Calculated properties

diamond cubic silicon (Fd-3m, cubic), substitutional molybdenum dopant (MoSi), charge -1, spin 1/2, about D2d symmetry, nucleus: Si with 3 Si at 2.35 to 2.36 Å and 1 Mo at 2.41 Å, 2.41 Å from the atom with the most spin, mean of 4 alike
functional: HSE06
remark: the isotropic part lacks core polarization
isotropic HFCC of ²⁹Si: 45.6 MHz
b(²⁹Si) (A∥ = a + 2b): 1.45 MHz